Crystal & Symmetry & Theory & Electrical resistivity of a square nanowire 8 nm wide at 300 K [μΩ cm] \\
\hline
Ti2CN & R-3m & DFT-PBEsol & 23.3 \\